Computed values

[r²SCAN] Ni2Ga in P6_3/mmc, no. 194: reflectance at 450 nm = 38 %, reflectance at 550 nm = 51 %, reflectance at 633 nm = 60 %, reflectance at 650 nm = 62 %
[r²SCAN] IrAuZn2 in P4/mmm, no. 123: reflectance at 450 nm = 49 %, reflectance at 550 nm = 52 %, reflectance at 633 nm = 50 %, reflectance at 650 nm = 50 %
[r²SCAN] TaPt2 in Cmcm, no. 63: reflectance at 450 nm = 50 %, reflectance at 550 nm = 50 %, reflectance at 633 nm = 48 %, reflectance at 650 nm = 47 %
[r²SCAN] Sc5Mg2Rh2Ag in P4/mbm, no. 127: reflectance at 450 nm = 47 %, reflectance at 550 nm = 51 %, reflectance at 633 nm = 55 %, reflectance at 650 nm = 56 %
[r²SCAN] YGa2 in I4_1/amd, no. 141: reflectance at 450 nm = 42 %, reflectance at 550 nm = 41 %, reflectance at 633 nm = 42 %, reflectance at 650 nm = 43 %
[r²SCAN] TiAgIn2 in P4/mmm: reflectance at 450 nm = 56 %, reflectance at 550 nm = 52 %, reflectance at 633 nm = 52 %, reflectance at 650 nm = 52 %
[r²SCAN] Sr2Zn3GaGe4 in P-4m2, no. 115: reflectance at 450 nm = 54 %, reflectance at 550 nm = 53 %, reflectance at 633 nm = 55 %, reflectance at 650 nm = 54 %
[r²SCAN] Hf2NbZn in P4/mmm, no. 123: reflectance at 450 nm = 49 %, reflectance at 550 nm = 46 %, reflectance at 633 nm = 50 %, reflectance at 650 nm = 50 %
[r²SCAN] Mg5Ga3 in I4/mcm, no. 140: reflectance at 450 nm = 75 %, reflectance at 550 nm = 75 %, reflectance at 633 nm = 79 %, reflectance at 650 nm = 80 %
[r²SCAN] Sr2MgAl2 in Immm, no. 71: reflectance at 450 nm = 53 %, reflectance at 550 nm = 62 %, reflectance at 633 nm = 64 %, reflectance at 650 nm = 65 %
[r²SCAN] MgZr in P-3m1, no. 164: reflectance at 450 nm = 62 %, reflectance at 550 nm = 60 %, reflectance at 633 nm = 67 %, reflectance at 650 nm = 66 %
[r²SCAN] HfTiFeIr in F-43m: reflectance at 450 nm = 50 %, reflectance at 550 nm = 54 %, reflectance at 633 nm = 57 %, reflectance at 650 nm = 56 %